GeSiO₃ in Amm2, no. 38
functional: PBE
remark: doubtful
average nearest-neighbor distance at the 6-coordinate Si site: 2.124 Å

rock-salt SiC in Fm-3m
functional: PBEsol
cell parameter a: 4.037 Å
calculated density: 4.049 g cm⁻³
mean nearest-neighbor separation: 2.018 Å
measured: SiC (phase not stated): density 3.2 g/cm³ (fibre)